Computed values

| formula | space group | method | remark | maximum zone-center phonon frequency (no LO-TO splitting) [cm^-1] |
|---|---|---|---|---|
| silver tantalate | Pnma, No. 62 | r²SCAN | has imaginary modes; without LO-TO splitting | 928 |
| MnInGaO$_{4}$ | Imma, No. 74 | r²SCAN+U | without LO-TO splitting | 670 |
| RbY3F10 | Fm-3m | r²SCAN | without LO-TO splitting | 491 |
| AsSe$_{2}$ | C2, No. 5 | r²SCAN+rVV10 | without LO-TO splitting | 278 |
| lithium holmium tetraphosphate | C2/c, No. 15 | r²SCAN | without LO-TO splitting | 1326 |
| Ca$_{5}$TiN$_{4}$F$_{2}$ | Amm2, No. 38 | r²SCAN | without LO-TO splitting | 692 |
| pentaniobium trisilicide | I4/mcm, No. 140 | r²SCAN | without LO-TO splitting | 475 |
| Cs$_{2}$NaScP$_{2}$ | Ibam, No. 72 | r²SCAN+rVV10 | without LO-TO splitting | 340 |